r²SCAN run on silica [P6222] finished: ΔE (vs. P41212 phase) = 2.03 meV per atom